Compound; Symmetry; System; Method; Remark; EA [eV]; experiment
Hf4Te7S; -; sheet; r2SCAN meta-GGA; -; 4.71; -
ordered Cd0.5Zn0.5Te; #156; (11-20)-oriented surface, 8.8 Å slab; r2SCAN meta-GGA; -; 3.41; -
zirconium germanate (ZrGeO4); #88; (001)-oriented surface, 10.5 Å slab; BLYP; -; 3.50; -
Cd2SSe; P3m1; (11-20) surface, 6.3 Å film; DFT (PBEsol); -; 4.07; -
As2In6P3Sb; #157; (10-10)-oriented surface, 13.0 Å slab; DFT (PBE); -; 4.20; -
Ba3P2SZn; #123; (110)-oriented surface, 13.2 Å slab; DFT (PBEsol); -; 2.22; -
GeSiN2O; P21; (100) surface, 19.3 Å film; DFT (PBE); -; 3.82; -
ordered Cd0.5Zn0.5ClBr; #8; 2D slab, 1 monolayer; PBE+D3(BJ); -; 3.70; -
CdO; F-43m; (110) surface, 5.5 Å film; HSE06 hybrid DFT; -; 4.49; -
AlInN2; P4/mmm; (110) surface, 4.4 Å film; DFT (PBEsol); -; 3.65; -
Bi2InSbTe6; -; 2D slab; HSE03; doubtful; 4.87; -
WZ indium phosphide; -; (10-10)-oriented surface, 3.6 Å slab; HSE06@PBE; -; 3.40; InP (F-43m): electron affinity = 4.38 eV (p-type)
Zr3HfSe8; -; sheet; DFT (PBEsol); -; 5.01; -
ordered Ge0.5Si0.5P; #8; 2D slab, layer count 2; PBE+D3; doubtful; 4.04; -
ordered Hf0.5Ti0.5GeTe4; -; 2D slab; DFT (PBE); -; 4.16; -
ordered ZnS0.75Se0.25; #156; (11-20)-oriented surface, 9.6 Å slab; r2SCAN meta-GGA; -; 3.32; -
Janus SSeSn; #156; 2D slab, 1 monolayer; PBE+D3; doubtful; 5.27; -
GeSSe; #10; 2D slab, layer count 4; r2SCAN meta-GGA; -; 5.85; -
ordered Mg0.5Cd0.5Se; #122; (110)-oriented surface, 10.6 Å slab; DFT (PBEsol); -; 4.07; -
cadmium chloride (CdCl2); #115; 2D slab, layer count 5; PBE+D3(BJ); -; 4.72; -
Cu3In2AlO6; C2/m; (100) surface, 7.1 Å film; DFT (PBE); -; 5.42; -
ordered InP0.8As0.2; #119; (100)-oriented surface, 4.2 Å slab; revPBE+D3(BJ); -; 3.48; -
SrBiO2Cl; Cmcm; (100) surface, 11.4 Å film; PBE+D3(BJ); -; 4.31; -
cadmium sulfide (CdS); -; (11-20)-oriented slab, ~8 Å thick; DFT-LDA; -; 4.57; -
I3P3Sb4; -; 2D slab; DFT (PBE); doubtful; 4.59; -
ordered Sc0.6Ga0.4N; #12; (100)-oriented surface, 9.0 Å slab; r2SCAN meta-GGA; -; 3.26; -
zincblende gallium phosphide; -; (110)-oriented surface, 7.7 Å slab; r2SCAN meta-GGA; -; 4.15; electron affinity = 3.45 eV (single crystal, (110) face, cleaved surface, approximate preliminary value, photoemission)
diaspore (HAlO2); Pnma; (010) surface, 7.1 Å film; revPBE; -; 2.33; -
HfSnO4; I41/amd; (110) surface, 9.6 Å film; r2SCAN meta-GGA; -; 4.89; -
gallium(III) sulfide (Ga2S3); #44; (100)-oriented surface, 7.3 Å slab; PBEsol+D3; -; 3.96; -
GeN4Si2; #11; (100)-oriented surface, 13.5 Å slab; HSE06 hybrid DFT; -; 5.39; -
Hf2TiS6; C2/m; sheet, 2 layers; HSE06 hybrid DFT; -; 5.30; -